iron palladium (FePd) [R3̄m, No. 166] by MACE-MPA-0 (machine-learned potential) → B0 164 GPa
ordered Sn₀.₁₂₅Si₀.₈₇₅ [Pmm2, No. 25] by SevenNet-l3i5 (machine-learned potential) → cell volume per atom 22.1 Å^3/atom